cesium uranium hafnium oxide Cs2U3HfO12 [#166] / r²SCAN / principal component of the electric field gradient at the hafnium site 1.03 ×10²¹ V/m² / η of the EFG at Hf 0.00 / magnitude of e²qQ/h at the Hf site 84.1 MHz / maximum hafnium nuclear quadrupole resonance (NQR) frequency 18.0 MHz
CaNiPdAl5 intermetallic [#44] / r²SCAN / principal component of the electric field gradient at the calcium site 2.99 ×10²¹ V/m² / η of the EFG at Ca 0.16 / magnitude of e²qQ/h at the Ca site 2.95 MHz / maximum calcium nuclear quadrupole resonance (NQR) frequency 0.630 MHz / principal component of the electric field gradient at the nickel site 1.24 ×10²¹ V/m² / η of the EFG at Ni 0.03
potassium copper carbide KCuC2 [#131] / r²SCAN / principal component of the electric field gradient at the potassium site 0.43 ×10²¹ V/m² / η of the EFG at K 0.00 / magnitude of e²qQ/h at the K site 0.625 MHz / maximum potassium nuclear quadrupole resonance (NQR) frequency 0.312 MHz / principal component of the electric field gradient at the copper site -19.0 ×10²¹ V/m² / η of the EFG at Cu 0.12
Co2GeF8 [#2] / r²SCAN+U / principal component of the electric field gradient at the cobalt site 8.12 ×10²¹ V/m² / η of the EFG at Co 0.72 / magnitude of e²qQ/h at the Co site 82.4 MHz / maximum cobalt nuclear quadrupole resonance (NQR) frequency 16.7 MHz / principal component of the electric field gradient at the germanium site 2.37 ×10²¹ V/m² / η of the EFG at Ge 0.25
lanthanum rhodium tin antimonide LaRh2SnSb [#129] / r²SCAN / principal component of the electric field gradient at the lanthanum site 4.08 ×10²¹ V/m² / η of the EFG at La 0.00 / magnitude of e²qQ/h at the La site 20.3 MHz / maximum lanthanum nuclear quadrupole resonance (NQR) frequency 4.35 MHz / principal component of the electric field gradient at the tin site -10.1 ×10²¹ V/m² / η of the EFG at Sn 0.00
La2Cu7Zn2Al [P2/m] / r²SCAN / principal component of the electric field gradient at the lanthanum site 5.97 ×10²¹ V/m² / η of the EFG at La 0.22 / magnitude of e²qQ/h at the La site 29.7 MHz / maximum lanthanum nuclear quadrupole resonance (NQR) frequency 6.34 MHz / principal component of the electric field gradient at the zinc site 3.02 ×10²¹ V/m² / η of the EFG at Zn 0.26
Ca5N2S2 [C2/m] / r²SCAN / principal component of the electric field gradient at the nitrogen site 0.65 ×10²¹ V/m² / η of the EFG at N 0.69 / magnitude of e²qQ/h at the N site 0.320 MHz / maximum nitrogen nuclear quadrupole resonance (NQR) frequency 0.295 MHz / principal component of the electric field gradient at the sulfur site -2.83 ×10²¹ V/m² / η of the EFG at S 0.05
Pt2As2O7 [#227] / r²SCAN / principal component of the electric field gradient at the arsenic site -1.10 ×10²¹ V/m² / η of the EFG at As 0.00 / magnitude of e²qQ/h at the As site 8.30 MHz / maximum arsenic nuclear quadrupole resonance (NQR) frequency 4.15 MHz
Sr2Ag7In intermetallic [#115] / r²SCAN / principal component of the electric field gradient at the strontium site 2.55 ×10²¹ V/m² / η of the EFG at Sr 0.47 / magnitude of e²qQ/h at the Sr site 18.8 MHz / maximum strontium nuclear quadrupole resonance (NQR) frequency 3.07 MHz / principal component of the electric field gradient at the indium site -7.95 ×10²¹ V/m² / η of the EFG at In 0.00
Ru5Ti2SiB2 [#127] / r²SCAN / principal component of the electric field gradient at the boron site 0.09 ×10²¹ V/m² / η of the EFG at B 0.33 / magnitude of e²qQ/h at the B site 0.093 MHz / maximum boron nuclear quadrupole resonance (NQR) frequency 0.047 MHz
AlSbI6 [#12] / r²SCAN+rVV10 / principal component of the electric field gradient at the aluminum site -1.58 ×10²¹ V/m² / η of the EFG at Al 0.11 / magnitude of e²qQ/h at the Al site 5.61 MHz / maximum aluminum nuclear quadrupole resonance (NQR) frequency 1.68 MHz / principal component of the electric field gradient at the antimony site 21.0 ×10²¹ V/m² / η of the EFG at Sb 0.68
FrCaBiCl6 [P312] / r²SCAN+rVV10 / principal component of the electric field gradient at the bismuth site -0.177 ×10²¹ V/m² / η of the EFG at Bi 0.00 / magnitude of e²qQ/h at the Bi site 1.80 MHz / maximum bismuth nuclear quadrupole resonance (NQR) frequency 0.301 MHz / principal component of the electric field gradient at the chlorine site 8.12 ×10²¹ V/m² / η of the EFG at Cl 0.39
Bi2ZnTiO6 (bismuth zinc titanate) [#99] / r²SCAN+rVV10 / principal component of the electric field gradient at the zinc site -1.62 ×10²¹ V/m² / η of the EFG at Zn 0.00 / magnitude of e²qQ/h at the Zn site 4.77 MHz / maximum zinc nuclear quadrupole resonance (NQR) frequency 1.43 MHz / principal component of the electric field gradient at the titanium site -1.10 ×10²¹ V/m² / η of the EFG at Ti 0.00
Zr2Ta3Ga4 intermetallic [#14] / r²SCAN / principal component of the electric field gradient at the zirconium site -3.46 ×10²¹ V/m² / η of the EFG at Zr 0.76 / magnitude of e²qQ/h at the Zr site 14.7 MHz / maximum zirconium nuclear quadrupole resonance (NQR) frequency 4.05 MHz
NaInSe2O6 [#62] / r²SCAN / principal component of the electric field gradient at the sodium site -0.34 ×10²¹ V/m² / η of the EFG at Na 0.33 / magnitude of e²qQ/h at the Na site 0.849 MHz / maximum sodium nuclear quadrupole resonance (NQR) frequency 0.432 MHz / principal component of the electric field gradient at the indium site -2.72 ×10²¹ V/m² / η of the EFG at In 0.58
thallium lanthanum selenide TlLaSe2 [#194] / r²SCAN+rVV10 / principal component of the electric field gradient at the thallium site -5.70 ×10²¹ V/m² / η of the EFG at Tl 0.00 / principal component of the electric field gradient at the lanthanum site 3.48 ×10²¹ V/m² / η of the EFG at La 0.00 / magnitude of e²qQ/h at the La site 17.3 MHz / maximum lanthanum nuclear quadrupole resonance (NQR) frequency 3.71 MHz
ScRbGeSe3 [#11] / r²SCAN+rVV10 / principal component of the electric field gradient at the rubidium site -4.14 ×10²¹ V/m² / η of the EFG at Rb 0.45 / magnitude of e²qQ/h at the Rb site 13.4 MHz / maximum rubidium nuclear quadrupole resonance (NQR) frequency 6.90 MHz / principal component of the electric field gradient at the scandium site -0.29 ×10²¹ V/m² / η of the EFG at Sc 0.60
rhodium gallium boride Rh3GaB [#194] / r²SCAN / principal component of the electric field gradient at the boron site 0.23 ×10²¹ V/m² / η of the EFG at B 0.00 / magnitude of e²qQ/h at the B site 0.226 MHz / maximum boron nuclear quadrupole resonance (NQR) frequency 0.113 MHz
TlPbYF6 [P42nm] / r²SCAN / principal component of the electric field gradient at the thallium site -8.52 ×10²¹ V/m² / η of the EFG at Tl 0.94 / principal component of the electric field gradient at the lead site 8.02 ×10²¹ V/m² / η of the EFG at Pb 0.10 / principal component of the electric field gradient at the yttrium site -4.21 ×10²¹ V/m² / η of the EFG at Y 0.35
yttrium palladium phosphide YPdP [#194] / r²SCAN / principal component of the electric field gradient at the phosphorus site -2.79 ×10²¹ V/m² / η of the EFG at P 0.00
cesium thorium selenide Cs2ThSe3 [#12] / r²SCAN+rVV10 / principal component of the electric field gradient at the thorium site -1.54 ×10²¹ V/m² / η of the EFG at Th 0.45 / magnitude of e²qQ/h at the Th site 116 MHz / maximum thorium nuclear quadrupole resonance (NQR) frequency 33.5 MHz
Ag3GeP7 [#11] / r²SCAN / principal component of the electric field gradient at the germanium site -6.60 ×10²¹ V/m² / η of the EFG at Ge 0.72 / magnitude of e²qQ/h at the Ge site 31.3 MHz / maximum germanium nuclear quadrupole resonance (NQR) frequency 4.98 MHz
Sb2OSe2 [#36] / r²SCAN / principal component of the electric field gradient at the oxygen site -9.91 ×10²¹ V/m² / η of the EFG at O 0.26 / magnitude of e²qQ/h at the O site 6.13 MHz / maximum oxygen nuclear quadrupole resonance (NQR) frequency 1.81 MHz
potassium magnesium indium bromide KMgInBr6 [#163] / r²SCAN+rVV10 / principal component of the electric field gradient at the potassium site -0.68 ×10²¹ V/m² / η of the EFG at K 0.00 / magnitude of e²qQ/h at the K site 0.992 MHz / maximum potassium nuclear quadrupole resonance (NQR) frequency 0.496 MHz / principal component of the electric field gradient at the magnesium site 0.00 ×10²¹ V/m² / principal component of the electric field gradient at the indium site -0.13 ×10²¹ V/m²